First-principles data

crystal; symmetry; system; theory; remark; defect formation enthalpy ΔH_f [eV]
PtNi5Al6; Pmmm, #47; neutral Pt_Al (next to 6 Al, 6 Ni and 2 Pt), 24-atom host supercell, chemical potentials taken from the elemental phases; SevenNet-l3i5 (machine-learned potential); -; 0.47
WTiMo2S8; Pmm2, #25; neutral Va_S (next to 2 Mo and 1 W), 24-atom host supercell, chemical potentials taken from the elemental phases; r2SCAN+D3(BJ)-ATM+SOC; doubtful: it includes the strain energy of another functional's geometry; 3.52
ordered In0.2Ga0.8P0.6As0.4; I-4m2, #119; neutral P_i, 30-atom host supercell, chemical potentials taken from the elemental phases; PET-OMat-S (machine-learned potential); -; 2.74
SrNiCuSi; P-6m2, #187; neutral Cu_i, 32-atom host supercell, chemical potentials taken from the elemental phases; PBEsol; -; 1.22
ordered Ba0.5Ca0.5AuAs; P-3m1, #164; neutral Ca_Ba, 24-atom host supercell, chemical potentials taken from the elemental phases; MACE-MPA-0 (machine-learned potential); -; 0.45
Hf2ZrSn2Se10; P-1, #2; neutral Va_Sn, 30-atom host supercell, chemical potentials taken from the elemental phases; r2SCAN+D3(BJ); doubtful: it includes the strain energy of another functional's geometry; 3.79
TaNb5C3; R3; neutral Ta interstitial, 36-atom cell, from the pure elements; r²SCAN; -; 7.19
ordered InAs0.4Sb0.6; Cm, #8; neutral H_i, 30-atom host supercell, chemical potentials taken from the elemental phases; r2SCAN+D3(BJ)-ATM; doubtful; 1.38